Mg3MnN2O (space group P4/mmm) was studied in r²SCAN, where its volume equals 10.9 Å³ per atom.
Within MACE-MPA-0 (machine-learned potential), CrNi5 (space group P4/mmm) is found to have a volume of 11.0 Å³ per atom.
Within r²SCAN, Al2W2O7 (space group C2/m, #12) (pressure: 10 GPa) is found to have a volume of 10.3 Å³ per atom.
Within r²SCAN, CsKP3 (space group Fmmm, #69) is found to have a volume of 32.7 Å³ per atom.